Calculated properties

formula & system & theory & remark & shortest bond from adsorbate H to surface Al [Å] & shortest bond from adsorbate H to surface Ta [Å] \\
\hline
H_ad on the Al-terminated Al$_{3}$Ta(110) slab already carrying 17.2 F adatoms per nm² & 1.4 nm² cell & rev-vdW-DF2 & the surface itself rearranges; the layer rearranges into a lower form than its reference; the layer has a lower arrangement that the search missed; may include a further rebuilding of the surface; the layer is metastable & 1.76 & 1.82 \\